Computed values

[r2SCAN shifted to the HSE06 gap + SOC] At₂Li₅N in Immm, no. 71: computed excess of the optical onset over the energy gap = 0.05 eV, direct absorption onset at α = 10 μm⁻¹ = 3.67 eV, linear absorption coefficient (direct transitions, 589 nm) = 0.00 per μm, theoretical maximum power conversion efficiency of a 0.5 μm thick solar cell from direct absorption = 8.5 %
[r2SCAN+rVV10] Mg2InBi in P4/mmm: interband ε2 at 0.5 eV = 80, interband ε2 at 0.75 eV = 91, interband ε2 at 1 eV = 36, interband ε2 at 1.25 eV = 18, interband ε2 at 1.5 eV = 13, interband ε2 at 2 eV = 22
[r2SCAN+rVV10] Ag₃As₂Cs₃ in R-3m, no. 166: conduction-band density-of-states effective mass = 0.44 mₑ, 300 K effective density of conduction-band states NC = 7.3e+18 cm⁻³, energy difference between the first and second conduction bands = 0.23 eV, effective mass (holes) = 1.3 mₑ, m*_DOS,h = 4.2 mₑ, valence band effective density of states Nv at room temperature = 2.2e+20 cm⁻³
[r2SCAN meta-GGA] Co₂Pt₆V in Fmmm, no. 69: magnetic moment = 0.43 μB per atom
[r2SCAN+U shifted to the HSE06 gap] H₃NiO₇SY in Pnma, no. 62: refractive index na at 589 nm = 1.72, refractive index along the b axis at 589 nm = 1.70, refractive index for 589 nm light polarised parallel to the c-axis = 1.71
[r2SCAN meta-GGA] H₂OSrV in I4/mcm, no. 140: magnetic moment = 0.00 μB per atom
[r2SCAN meta-GGA] As₂Si₂TaZr in P4mm, no. 99: avg. Bader vol. (Zr) = 13.3 Å^3, avg. Bader vol. (Ta) = 14.0 Å^3, avg. Bader vol. (Si) = 16.7 Å^3, avg. Bader vol. (As) = 20.7 Å^3
[HSE06 hybrid DFT] Ag₂F₇NiSc in Imm2, no. 44: computed energy band gap = 4.00 eV
[r2SCAN meta-GGA] CoRh6Ga5 in Immm: avg. Bader vol. (Co) = 10.5 Å^3, avg. Bader vol. (Rh) = 16.1 Å^3, avg. Bader vol. (Ga) = 10.7 Å^3
[r2SCAN+U] C₆Ca₃FeMg₂O₁₈ in P-1, no. 2: electron effective mass me* at 3° to [110] = 6.9 mₑ, electron effective mass me* at 11° to [1−10] = 29 mₑ
[r2SCAN meta-GGA] PdSc₂Zn in P4/mmm, no. 123: absorption cross section per particle volume (C_abs/V) for a small sphere immersed in water, 400 to 700 nm = 26 μm²/μm³, absorption cross section per particle volume (C_abs/V) for a small sphere immersed in water, 700 to 1350 nm = 8.1 μm²/μm³
[r2SCAN meta-GGA] CCo₂La₂Zn₂ in C2/m, no. 12: formation energy per atom = -0.20 eV atom⁻¹